Simulation summary

Compound, Space group, Theory, Remark, Result
SrCa2Se3, P-3m1, GAM, -, elastic stiffness coefficient c13 24.43 GPa; elastic stiffness coefficient c33 75.72 GPa; elastic stiffness coefficient c44 30.51 GPa; νH 0.224; polycrystalline longitudinal elastic wave velocity vl 4.532 km/s; transverse elastic wave velocity in the polycrystal 2.704 km/s
KNa4CuO2Se, P4/mmm, DFT (PBEsol), -, elastic stiffness coefficient c13 17.11 GPa; elastic stiffness coefficient c33 90.75 GPa; elastic stiffness coefficient c44 8.98 GPa; νH 0.291; polycrystalline longitudinal elastic wave velocity vl 4.602 km/s; transverse elastic wave velocity in the polycrystal 2.497 km/s
LuAg2GaS4, I-4, DFT (PBEsol), -, elastic stiffness coefficient c13 61.63 GPa; elastic stiffness coefficient c33 86.85 GPa; elastic stiffness coefficient c44 14.37 GPa; νH 0.411; polycrystalline longitudinal elastic wave velocity vl 3.935 km/s; transverse elastic wave velocity in the polycrystal 1.531 km/s
MgBeZn2S4, P3m1, DFT (PBEsol), -, elastic stiffness coefficient c13 45.44 GPa; elastic stiffness coefficient c33 154.6 GPa; elastic stiffness coefficient c44 23.19 GPa; νH 0.323; polycrystalline longitudinal elastic wave velocity vl 5.952 km/s; transverse elastic wave velocity in the polycrystal 3.046 km/s
trigonal BaCa₂S₃ (barium calcium sulfide), "P3̄m1, trigonal", DFT (PBEsol), -, elastic stiffness coefficient c13 37.49 GPa; elastic stiffness coefficient c33 95.20 GPa; elastic stiffness coefficient c44 43.36 GPa; νH 0.243; polycrystalline longitudinal elastic wave velocity vl 5.409 km/s; transverse elastic wave velocity in the polycrystal 3.152 km/s
tetragonal intermetallic Hf₂LiIn, "P4/mmm, tetragonal", DFT (PBEsol), -, elastic stiffness coefficient c13 84.54 GPa; elastic stiffness coefficient c33 116.9 GPa; elastic stiffness coefficient c44 67.06 GPa; orientationally averaged unscreened plasma frequency 2.873 eV; Drude plasma frequency for light polarized in the basal plane 2.861 eV; Drude plasma frequency for light polarized along c 2.897 eV
tetragonal intermetallic Y₂AuZn, "P4/mmm, tetragonal", hybrid DFT (HSE06), -, elastic stiffness coefficient c13 46.76 GPa; elastic stiffness coefficient c33 120.9 GPa; elastic stiffness coefficient c44 45.09 GPa; νH 0.262; polycrystalline longitudinal elastic wave velocity vl 4.034 km/s; transverse elastic wave velocity in the polycrystal 2.292 km/s
trigonal Hf₂TiGeC₄, "P3m1, trigonal", DFT (PBEsol), -, elastic stiffness coefficient c13 129.0 GPa; elastic stiffness coefficient c33 205.7 GPa; elastic stiffness coefficient c44 40.67 GPa; νH 0.365; polycrystalline longitudinal elastic wave velocity vl 5.359 km/s; transverse elastic wave velocity in the polycrystal 2.471 km/s
In4Al3N7, R3m, DFT (PBEsol), -, elastic stiffness coefficient c13 89.86 GPa; elastic stiffness coefficient c33 330.7 GPa; elastic stiffness coefficient c44 54.60 GPa; νH 0.311; Vickers hardness HV from an empirical formula 10.23 GPa; polycrystalline longitudinal elastic wave velocity vl 6.586 km/s
Ba3STe2, P-3m1, DFT (PBEsol), -, elastic stiffness coefficient c13 27.16 GPa; elastic stiffness coefficient c33 53.46 GPa; elastic stiffness coefficient c44 29.63 GPa; νH 0.264; polycrystalline longitudinal elastic wave velocity vl 3.525 km/s; transverse elastic wave velocity in the polycrystal 1.997 km/s
rhombohedral NaLiSn₂F₆ (sodium lithium tin fluoride), "R3, rhombohedral", HISS+SOC, doubtful, elastic stiffness coefficient c13 8.19 GPa; elastic stiffness coefficient c33 24.81 GPa; elastic stiffness coefficient c44 5.45 GPa; νH 0.361; polycrystalline longitudinal elastic wave velocity vl 2.631 km/s; transverse elastic wave velocity in the polycrystal 1.227 km/s
trigonal intermetallic ZrTaNb, "P3m1, trigonal", DFT (PBEsol), -, elastic stiffness coefficient c13 115.2 GPa; elastic stiffness coefficient c33 212.4 GPa; elastic stiffness coefficient c44 45.87 GPa; orientationally averaged unscreened plasma frequency 5.160 eV; Drude plasma frequency for light polarized in the basal plane 4.845 eV; Drude plasma frequency for light polarized along c 5.738 eV